Computed values

HfZrTi₂Si₄ [Pm], -1% biaxial strain in the (001) plane by PBE → longest Hf bond length in the first coordination shell 2.842 Å, out-of-plane strain ε⊥ for the (001) orientation 0.892 %
Hf₂TiS₃Se₃ [Cm], +1.5% biaxial strain in the (001) plane by r2SCAN+D3(BJ) → longest Hf bond length in the first coordination shell 2.664 Å, out-of-plane strain ε⊥ for the (001) orientation -0.721 %
hafnium titanate [Pmn2₁], -3% uniaxial strain along [010] by PBEsol → longest Hf bond length in the first coordination shell 2.090 Å, avg. transverse strain εT 0.634 %
Hf₃ZrN₄ [C2/m], -2% uniaxial strain along [001] by PBEsol → longest Hf bond length in the first coordination shell 2.251 Å, avg. transverse strain εT 0.576 %